Computed values

Within DFT-r2SCAN, CuGaAl (I4mm, tetragonal) is found to have a crystal density of 6.154 g cm⁻³, an average nearest-neighbor distance ⟨dNN⟩ of 2.613 Å, an a-axis length of 2.761 Å, a lattice parameter c of 11.34 Å and a shortest distance between copper and a neighbouring atom of 2.581 Å. HgCdSSe (Pmm2, orthorhombic) was studied in DFT-r2SCAN, where its crystal density equals 6.400 g cm⁻³, its average nearest-neighbor distance ⟨dNN⟩ equals 2.588 Å, its a-axis length equals 4.274 Å, its lattice parameter b equals 4.277 Å, its lattice parameter c equals 6.019 Å and its average of the 4 shortest interatomic distances from the Hg site equals 2.626 Å. MoWO5 (Amm2, orthorhombic) was studied in DFT-r2SCAN, where its crystal density equals 6.512 g cm⁻³, its average nearest-neighbor distance ⟨dNN⟩ equals 1.892 Å, its a-axis length equals 3.781 Å, its lattice parameter b equals 3.737 Å, its lattice parameter c equals 12.99 Å and its average of the 6 shortest interatomic distances from the Mo site equals 1.974 Å. Nb2WAl3 (R-3m, rhombohedral) was studied in DFT-r2SCAN, where its crystal density equals 7.696 g cm⁻³, its average nearest-neighbor distance ⟨dNN⟩ equals 2.719 Å, its a-axis length equals 5.130 Å, its lattice parameter c equals 12.80 Å and its average of the 16 shortest interatomic distances from the Nb site equals 3.060 Å. Ta3ZrC4 (Pmmm, orthorhombic) was studied in DFT-r2SCAN, where its crystal density equals 12.29 g cm⁻³, its average nearest-neighbor distance ⟨dNN⟩ equals 2.238 Å, its a-axis length equals 3.189 Å, its lattice parameter b equals 4.521 Å, its lattice parameter c equals 6.394 Å and its average of the 6 shortest interatomic distances from the Zr site equals 2.286 Å. Li4Cl3Br (Pm-3m, cubic) (biaxially strained by -1.2% in the (001) plane) was studied in DFT-HSE06, where its crystal density equals 2.540 g cm⁻³, its average nearest-neighbor distance ⟨dNN⟩ equals 2.577 Å, its minimum first-shell distance around Li equals 2.577 Å, its longest Li–neighbour distance in the first coordination sphere equals 2.634 Å and its perpendicular strain ε⊥ along the (001) normal equals 1.017 %. Within r2SCAN+D3(BJ), SiGeS4 (I41/a, tetragonal) is found to have a crystal density of 2.948 g cm⁻³, an average nearest-neighbor distance ⟨dNN⟩ of 2.158 Å, an a-axis length of 4.828 Å, a lattice parameter c of 22.13 Å, a mean Ge–neighbor distance (4 nearest neighbors) of 2.239 Å and a mean Si–neighbor distance (4 nearest neighbors) of 2.142 Å. Within DFT-r2SCAN, Ti5Ag3 (P-4m2, tetragonal) is found to have a crystal density of 6.924 g cm⁻³, an average nearest-neighbor distance ⟨dNN⟩ of 2.612 Å, an a-axis length of 5.049 Å, a lattice parameter c of 5.296 Å and a mean distance between the Ag site and its first-shell neighbors of 2.908 Å. Sn2CGe (P63mc, hexagonal) was studied in DFT-r2SCAN, where its crystal density equals 6.072 g cm⁻³, its average nearest-neighbor distance ⟨dNN⟩ equals 2.330 Å, its a-axis length equals 3.923 Å, its lattice parameter c equals 13.22 Å and its mean distance between the Sn site and its first-shell neighbors equals 2.315 Å. Within DFT-HSE06, KNCO (R3m) is found to have a crystal density of 1.650 g cm⁻³, an average nearest-neighbor distance ⟨dNN⟩ of 1.602 Å, an a-axis length of 4.201 Å, a lattice parameter c of 16.02 Å and an average of the 6 shortest interatomic distances from the K site of 2.835 Å. Within DFT-HSE06, In2AlGaPAs3 (Cm, monoclinic) is found to have a crystal density of 4.857 g cm⁻³, an average nearest-neighbor distance ⟨dNN⟩ of 2.468 Å, an a-axis length of 8.229 Å, a lattice parameter b of 8.254 Å, a lattice parameter c of 7.159 Å and a lattice parameter β (conventional cell) of 125.1 deg. CuHg2AlSe4 (I-42m, tetragonal) was studied in DFT-r2SCAN, where its crystal density equals 6.623 g cm⁻³, its average nearest-neighbor distance ⟨dNN⟩ equals 2.483 Å, its a-axis length equals 5.828 Å, its lattice parameter c equals 11.92 Å and its mean Se–neighbor distance (4 nearest neighbors) equals 2.549 Å. Within DFT-r2SCAN, W3CuAl2 (P2/m, monoclinic) is found to have a crystal density of 12.52 g cm⁻³, an average nearest-neighbor distance ⟨dNN⟩ of 2.613 Å, an a-axis length of 4.947 Å, a lattice parameter b of 2.677 Å, a lattice parameter c of 6.733 Å and a lattice parameter β (conventional cell) of 95.81 deg. Mg3ZnS4 (I-42m, tetragonal) was studied in DFT-r2SCAN, where its crystal density equals 2.527 g cm⁻³, its average nearest-neighbor distance ⟨dNN⟩ equals 2.388 Å, its a-axis length equals 5.598 Å, its lattice parameter c equals 11.18 Å and its average of the 4 shortest interatomic distances from the S site equals 2.423 Å. Within DFT-r2SCAN, Ti2SiN (R3m, rhombohedral) is found to have a crystal density of 4.675 g cm⁻³, an average nearest-neighbor distance ⟨dNN⟩ of 2.221 Å, an a-axis length of 2.957 Å, a lattice parameter c of 19.39 Å and an average of the 12 shortest interatomic distances from the Si site of 2.806 Å. Within DFT-PBEsol, SrIrRhO6 (P312, trigonal) is found to have a crystal density of 6.494 g cm⁻³, an average nearest-neighbor distance ⟨dNN⟩ of 1.996 Å, an a-axis length of 5.234 Å, a lattice parameter c of 5.159 Å and an average of the 6 shortest interatomic distances from the Sr site of 2.513 Å. ZnGaAlS3O (P1, triclinic) was studied in DFT-HSE06, where its crystal density equals 3.436 g cm⁻³, its average nearest-neighbor distance ⟨dNN⟩ equals 2.036 Å, its a-axis length equals 5.129 Å, its lattice parameter b equals 5.201 Å, its lattice parameter c equals 6.066 Å and its mean S–neighbor distance (3 nearest neighbors) equals 2.298 Å. Within DFT-r2SCAN, NaScO2 (I41/amd) is found to have a crystal density of 3.667 g cm⁻³, an average nearest-neighbor distance ⟨dNN⟩ of 2.125 Å, an a-axis length of 4.400 Å, a lattice parameter c of 9.351 Å and an average of the 6 shortest interatomic distances from the Sc site of 2.174 Å. Within DFT-r2SCAN, Nb8Ag (I4/mmm, tetragonal) is found to have a crystal density of 8.729 g cm⁻³, an average nearest-neighbor distance ⟨dNN⟩ of 2.831 Å, an a-axis length of 9.770 Å, a lattice parameter c of 3.392 Å and an average of the 14 shortest interatomic distances from the Ag site of 3.065 Å. Within DFT-r2SCAN, Sc2ZrPdPt2 (C2/c, monoclinic) is found to have a crystal density of 10.01 g cm⁻³, an average nearest-neighbor distance ⟨dNN⟩ of 2.740 Å, an a-axis length of 5.535 Å, a lattice parameter b of 15.11 Å, a lattice parameter c of 5.537 Å and a lattice parameter β (conventional cell) of 103.7 deg. Within DFT-r2SCAN, NbSiC2 (R3m, rhombohedral) is found to have a crystal density of 4.894 g cm⁻³, an average nearest-neighbor distance ⟨dNN⟩ of 1.960 Å, an a-axis length of 3.202 Å, a lattice parameter c of 16.62 Å and an average of the 4 shortest interatomic distances from the Nb site of 2.083 Å. Mg6AlGa (P4/mmm) was studied in DFT-r2SCAN, where its crystal density equals 2.482 g cm⁻³, its average nearest-neighbor distance ⟨dNN⟩ equals 3.054 Å, its a-axis length equals 4.328 Å, its lattice parameter c equals 8.663 Å and its average of the 12 shortest interatomic distances from the Ga site equals 3.055 Å. HgPbSn2S3Se (Pm) was studied in DFT-PBEsol, where its crystal density equals 6.941 g cm⁻³, its average nearest-neighbor distance ⟨dNN⟩ equals 2.722 Å, its a-axis length equals 7.021 Å, its lattice parameter b equals 4.133 Å, its lattice parameter c equals 7.037 Å and its lattice parameter β (conventional cell) equals 106.1 deg. NbRuMo4 (Cmm2, orthorhombic) was studied in DFT-r2SCAN, where its crystal density equals 10.20 g cm⁻³, its average nearest-neighbor distance ⟨dNN⟩ equals 2.684 Å, its a-axis length equals 3.174 Å, its lattice parameter b equals 4.458 Å, its lattice parameter c equals 13.30 Å and its average of the 8 shortest interatomic distances from the Ru site equals 2.690 Å.